Rh(CH$_{2}$CHCH$_{2}$)(CO)(a) → Rh(CO)(a) + CH$_{2}$CHCH$_{2}$(a) on the rhodium (111) surface | rev-vdW-DF2 (remark: DFT didn't follow the whole path) | d(Rh–C) at the transition state for the bond being cleaved 2.10 Å | ν$_{imag}$ of the transition state (magnitude, slab frozen) 41 1/cm | net adsorbate charge at the transition state from Bader analysis -0.25 e | zero-point energy contribution to the forward activation barrier -0.10 eV